DFT results

compound & symmetry & functional & volume per atom [Å3/atom] \\
\hline
Ta$_{3}$Fe & No. 223 & GGA-PBEsol & 16 \\
MgGaAlSe2STe & P1 & HSE06 & 26 \\
HfTaFe$_{4}$ & No. 164 & r²SCAN & 14 \\
Hg$_{4}$STe$_{3}$ & No. 156 & r²SCAN & 33 \\
MnFe$_{2}$Si$_{3}$ & No. 65 & r2SCAN+rVV10 & 13 \\
Zr$_{6}$SiAs$_{2}$ & No. 189 & r²SCAN & 20 \\
Sn2Ge5Te7 & R-3m & r²SCAN & 28 \\
Sc$_{4}$As$_{2}$Se$_{3}$ & No. 12 & BEEF-vdW & 24 \\